- (010)-oriented Sn2 Te5 surface (C2/m), slab thickness = 8.6 Å: r2SCAN mean distance to the nearest neighbour 2.818 Å, distance between the film's outermost nuclei 6.629 Å, shortest distance between two atoms 2.767 Å
- Nb2 Ta1 (Cmmm): PBEsol density of states within about 0.4 eV of the Fermi level 1.355 states/eV per atom
- Ba1 O4 (C2/c): mBEEF density of states within about 0.2 eV of the Fermi level 1.181 states/eV per atom
- (001)-oriented Cr1 Ir2 surface (Cmcm), slab thickness = 4.2 Å: r2SCAN+rVV10 theoretical band gap 0.00 eV
- In1 N4 Sc2 Y1 (Pmmm), neutral Ar in an interstitial position, 32-atom supercell: HSE03 theoretical widest gap near the Fermi level 1.635 eV, theoretical gap between filled and empty levels 1.635 eV
- F3 In1 Mn1 (Ama2): r2SCAN+rVV10 (remark: not the ground state; doubtful: it relaxed to a cell whose proportions differ from the given one's by over 8%) electron effective mass 0.57 m_e
- Mo1 N3 Nb2 (P6̄m2), N-site C (site 2 of 3), substituted fraction x = 1/24: PBEsol density of states within about 0.4 eV of the Fermi level 0.395 states/eV per atom
- Co2 Cu4 Ge1 O10 Si1 (Cm): r2SCAN volume 11.5 Å³/atom
- SnGeTe2 (Pm), Pb substituting for Ge (site 2 of 2), 1 in 8: vdW-DF-cx theoretical widest gap near the Fermi level 0.407 eV, theoretical gap between filled and empty levels 0.407 eV
- BaCaPtAl (R3m), Sr substituting for Ba, 1 in 7: MS1 (remark: doubtful: it includes the strain energy of another functional's geometry) substitution energy -0.11 eV
- S1 Se3 Sn1 Ti1, neutral Sn antisite on the Se site (site 4 of 6) in a sheet, 36-atom supercell: HSE06 density of states within about 0.4 eV of the Fermi level 0.195 states/eV per atom
- C1 N2 Zr3 (P6̄m2), C-site P, substituted fraction x = 1/6: r2SCAN density of states within about 0.4 eV of the Fermi level 0.265 states/eV per atom